compound; symmetry; method; result
SrPbHf2O6; Imm2; r2SCAN shifted to the HSE06 gap; "n∞ 2.16; high-frequency dielectric constant 4.68; n(589 nm) 2.22; static electronic birefringence 0.013; Δn(589 nm) 0.014; Vd 28"
KMnInF6; P-31c; r2SCAN+U; "K 3p PDOS per atom integrated over occupied states 6.0; band center ε_3p − E_VBM of occupied K states -11.46 eV; Mn 3d PDOS per atom integrated over occupied states 5.1; band center ε_3d − E_VBM of occupied Mn states -1.56 eV; In 5s PDOS per atom integrated over occupied states 0.4; band center ε_5s − E_VBM of occupied In states -6.37 eV"
IrBrCl2; C2/m; r2SCAN+rVV10; "average Bader volume of Ir 15.3 Å^3; average Bader volume of Br 29.1 Å^3; average Bader volume of Cl 24.6 Å^3"
Cs3Y(BO3)2; P-3m1; r2SCAN with spin–orbit coupling; "SOC-induced valence-band spin splitting 0.00 meV; valence-band spin-splitting coefficient α 0.00 eV Å; SOC-induced conduction-band spin splitting 0.00 meV; linear spin-splitting coefficient of the conduction band 0.00 eV Å"
SrAcAgSe3; P21/m; r2SCAN+rVV10; "calculated minimum vertical gap between the valence and conduction bands 1.53 eV; calculated band-gap energy (incl. SOC) 1.53 eV"
Sc2Au3Zn; P-3m1; DFT-r2SCAN; "C_abs/V of a small sphere in water (400–700 nm) 27 μm²/μm³; C_abs/V of a small sphere in water (700–1350 nm) 4.7 μm²/μm³"
Ca2Ag3Zn4In; P-4m2; DFT-r2SCAN; resistivity–mean free path product along the worst axis 23.1 ×10⁻¹⁶ Ω m²
La2RuIrGe4; Amm2; DFT-r2SCAN; resistivity–mean free path product along the worst axis 34.9 ×10⁻¹⁶ Ω m²